{"compound": "wurtzite aluminum nitride", "space_group": "#186", "system": "Na(Al), in the q = -2 charge state", "method": "HSE06 hybrid DFT", "smallest eigenvalue of the on-site force-constant matrix of Na [eV/Å²]": 8.1, "Na self-force constant in the principal direction of intermediate stiffness [eV/Å²]": 10.0, "largest eigenvalue of the on-site force-constant matrix of Na [eV/Å²]": 10.0}
{"compound": "3C-SiC", "space_group": "F-43m", "system": "interstitial Na, charge +1", "method": "DFT (PBEsol)", "diagonal element of the isotropic on-site force-constant matrix of Na [eV/Å²]": 25.8}